Simulation summary

- gas-phase ion-pair formation e⁻ + CH2=C=CH2 → CH2C≡CH⁺ + H⁻ + e⁻, parent molecule: allene: B2GP-PLYP-D3(BJ)//ωB97X-D3(BJ) (remark: not checked against measurements) 0 K thermochemical limit for the reaction 11.85 eV